Computed values

According to SOGGA, Ta2Nb4As3Bi3 (space group Cm) (remark: doubtful: it includes the strain energy of another functional's geometry) has an E_f of -0.15 eV per atom.
According to DFT (PBEsol), BaCa2MgSnSiO8 (space group P3) has an E_f of -2.70 eV per atom.
At the r2SCAN meta-GGA level, InZnY (space group P-62m) shows an E_f of -0.51 eV per atom.
At the r²SCAN+D3(BJ) level, VMoWReSe8 (space group Pmm2) shows an E_f of -0.59 eV per atom.
According to HSE06+D3(BJ), Pt3Zr2S5Se5 (space group P3m1) (remark: doubtful: it includes the strain energy of another functional's geometry) has an E_f of -0.95 eV per atom.
According to DFT (PBEsol), TaPd (space group R-3m) has an E_f of -0.15 eV per atom.
According to TM, Zn3Pb2S4Se (space group R3m) (remark: doubtful: it includes the strain energy of another functional's geometry) has an E_f of -0.53 eV per atom.
According to RPA@r²SCAN, H2Zn2O3 (space group P-3m1) (remark: doubtful: it includes the strain energy of another functional's geometry) has an E_f of -1.36 eV per atom.
At the DFT (PBEsol) level, ZnBeSeTe (space group R3m) shows an E_f of -0.53 eV per atom.
According to WC, NbHfO4 (space group Pc) (remark: doubtful: it includes the strain energy of another functional's geometry) has an E_f of -3.03 eV per atom.
According to r2SCAN meta-GGA, CaSrTeO5 (space group P1) has an E_f of -2.30 eV per atom.
At the DFT-LDA level, Y4SiPTeSe (space group Imma) (C2/m site ordering, fraction of unlike pairs = 50%) (remark: doubtful: it includes the strain energy of another functional's geometry) shows an E_f of -1.50 eV per atom.
According to DFT (PBEsol), Ti3Te (space group Pm-3n) has an E_f of -0.42 eV per atom.
According to WC, TiSnBa2O6 (space group P4/mmm) (relaxed from a Pmm2 structure) has an E_f of -2.82 eV per atom.
At the rSCAN level, Al5CoRu5Ta (space group I-4m2) (remark: doubtful: it includes the strain energy of another functional's geometry) shows an E_f of -0.72 eV per atom.
At the DFT (PBEsol) level, FePbIn2Cl6 (space group R-3) shows an E_f of -0.84 eV per atom.
At the SevenNet-l3i5 (machine-learned potential) level, WLa4Se2S (space group Fmmm) shows an E_f of -1.08 eV per atom.
According to AM05, Pb3Sn3STe5 (space group Cm) (remark: doubtful: it includes the strain energy of another functional's geometry) has an E_f of -0.32 eV per atom.
At the PET-OMat-S (machine-learned potential) level, Co3Ni2 (space group P-3m1) shows an E_f of 0.00 eV per atom.
At the DFT-LDA level, Rb3SbBr6 (space group Fm-3m) (remark: doubtful: it includes the strain energy of another functional's geometry) shows an E_f of -1.47 eV per atom.
According to DFT (PBEsol), Co7Fe (space group P4/mmm) has an E_f of 0.02 eV per atom.
At the OFR2 level, CFN (space group P4/nmm) (remark: doubtful: it includes the strain energy of another functional's geometry) shows an E_f of 0.01 eV per atom.
At the DFT (PBEsol) level, Ni5IrGe3 (space group Amm2) shows an E_f of -0.31 eV per atom.
At the r2SCAN meta-GGA level, HgNa2F6 (space group Fm-3m) shows an E_f of -1.72 eV per atom.